DFT results

tetragonal TaAl<sub>3</sub> [#139], D022 structure, under a constant hydrostatic tension of 2 GPa, in shear on (001) along [010], other stresses relaxed, stress and strain counted from the hydrostatic state by r²SCAN (remark: past the first instability in r2SCAN) → strain enthalpy ΔH at shear strain γ = 21% 203.6 meV per atom, strain enthalpy ΔH at shear strain γ = 24.5% 261.1 meV per atom, strain enthalpy ΔH at shear strain γ = 28% 320.7 meV per atom, strain enthalpy ΔH at shear strain γ = 29.7% 349.2 meV per atom, strain enthalpy ΔH at shear strain γ = 31.5% 378.7 meV per atom, strain enthalpy ΔH at shear strain γ = 33.2% 406.2 meV per atom
cubic AlAs [#216], under a constant hydrostatic pressure of 8 GPa, in shear on (111) along [11-2], other stresses relaxed, stress and strain counted from the hydrostatic state by r²SCAN → strain enthalpy ΔH at shear strain γ = 42% 210.2 meV per atom